PET-OMat-S (machine-learned potential) predicts that Cd4MgZnSe5Te in Cm (-3% biaxial strain in the (001) plane) has a lowest zone-centre optic mode frequency (negative when imaginary) of 31.59 cm⁻¹.